First-principles data

According to DD-PBE0 on HSE06 geometries, W_Hf–C_O in baddeleyite-type hafnia (charge -2, spin 1, on the O site with 4 Hf at a mean 2.20 Å, about C1 symmetry, nucleus: Hf with 6 O at 2.06 to 2.28 Å and 1 C at 2.17 Å, 3.24 Å from the atom with the most spin) has a Voronoi spin population of the atom of 0.034 electrons.
At the DD-PBE0 on HSE06 geometries level, C_Si–C_Si in 4H-silicon carbide (4H polytype, charge +1, spin 1/2, on the quasi-cubic site of Si and the quasi-cubic site of Si, about C1 symmetry, nucleus: Si with 4 C at 1.86 to 1.91 Å, 1.91 Å from the atom with the most spin) shows a Voronoi spin population of the atom of 0.015 electrons.